Computed values

* MnPt (#141): DFT (PBE) density ρ 14.18 g cm⁻³, formation energy with respect to competing phases 86 meV/atom, atomisation energy per atom 5.10 eV atom⁻¹, DOS(EF) 0.43 per eV per atom